Computed values

| crystal | space group | method | enthalpy of formation [eV/atom] |
|---|---|---|---|
| NaIn2ClBr2 | #139 | PBEsol | -1.03 |